Simulation summary

Formula	Symmetry	Case	experimental value	Theory	Remark	Result
PtSn3Se8	C2/m, monoclinic	two-dimensional crystal, 2-layer	-	rev-vdW-DF2	-	energy of cleavage 0.32 J m-2
ZnMgSiO4	Imma, orthorhombic	neutral O interstitial, 28-atom supercell, elemental reference states	-	rVV10	doubtful: it includes the strain energy of another functional's geometry	formation energy E_f 1.71 eV
SiGe3As4O2	P1, triclinic	-	-	MACE-MPA-0 (machine-learned potential)	-	ΔHf -0.51 eV atom⁻¹
CaKCO3F	P-6m2, hexagonal	-	-	HSE06	-	computed direct band gap 6.235 eV
calcite CaCO3	R-3c	neutral C vacancy, 40-atom cell	-	PBEsol	-	computed widest gap in the density of states around EF 3.008 eV; computed E_LUMO − E_HOMO 3.008 eV
C54 TiSi2(001) slab	-	6.4-Å-thick slab	-	PBE	-	surface energy σ 1.95 J m-2
orthorhombic MgSiN2(010) slab	-	16.2-Å-thick slab	-	PBE	-	surface energy σ 1.93 J m-2
IrTiO4(010) slab	P21/c, monoclinic	6.9-Å-thick slab	-	SevenNet-l3i5 (machine-learned potential)	-	surface energy σ 1.27 J m-2
Al3In2ScN6	P3m1, trigonal	neutral O in an interstitial position, cell size N_atoms = 36	-	PBEsol	-	displacement d_max of the most displaced host atom 0.569 Å
VMoS2Te2	P3m1, trigonal	neutral Mo-on-vanadium antisite defect, cell size N_atoms = 24	-	r²SCAN	-	total spin moment ms of the cell 2.21 Bohr magnetons; largest on-site spin moment 0.755 Bohr magnetons
ZnBe3O3Se	Pm, monoclinic	-	-	PBE	-	computed E_LUMO − E_HOMO 0.502 eV
2H-AlN(10-10) slab	-	10.8-Å-thick slab	-	r²SCAN	-	average nearest-neighbor distance 1.834 Å; geometric slab thickness excluding atomic radii 8.865 Å; closest atom–atom distance 1.761 Å
Ga3InSb4(11-20) slab	R3m, rhombohedral	11.2-Å-thick slab	-	LDA	-	conduction band minimum below the vacuum level 4.19 eV
Ge2SSe	-	neutral Se-on-Ge antisite (next to 2 S and 1 Se) in a sheet, 32-atom cell	-	r²SCAN	doubtful	conduction band minimum below the vacuum level 3.87 eV
Rb2PtCl4	P4/mmm	Pd substituting for Pt, 1 in 4	-	r²SCAN	-	ΔE_sub -0.30 eV
MgNi2Ga	Fm-3m	-	-	r²SCAN	-	unit-cell edge length a 5.847 Å; calculated density 7.025 g/cm³; average nearest-neighbor distance 2.532 Å; closest atom–atom distance 2.532 Å
SiGe	Pmna, orthorhombic	-	Si0.5Ge0.5 (alloy, amorphous): optical gap = 1.43 eV (film, hydrogenated a-Si,Ge:H, about 50 at.% Ge, magnetron sputtered, Tauc plot)	HSE06@PBE	-	computed band gap 1.01 eV
InGa5PAs5	P3m1	neutral Ga vacancy (site 5 of 5), 36-atom cell, from the pure elements	-	PBEsol	doubtful	formation energy E_f 1.97 eV
Mo3SSe4Te	Cm, monoclinic	two-dimensional crystal, 1 monolayer	-	r2SCAN+rVV10	doubtful	IP 5.77 eV
B2 AgMg(110) slab	-	11.6-Å-thick slab	-	LDA	-	electronic density of states near the Fermi level (within about 0.2 eV) 0.343 states/eV per atom
NbYO4	P2/c, monoclinic	Ca-for-Y substitution, 1 out of 4	-	PBEsol	-	ΔE_sub 4.10 eV
AgBiS	Pnma	(010) surface, 8.8 Å film	-	vdW-DF	-	work function 4.47 eV
wurtzite GaSb	P63mc	(10-10) surface, 11.2 Å film	-	PBEsol	-	average nearest-neighbor distance 2.619 Å; geometric slab thickness excluding atomic radii 9.294 Å; closest atom–atom distance 2.573 Å
3R-MoSe2	-	two-dimensional crystal, 4-layer	-	LDA	doubtful	IP 5.24 eV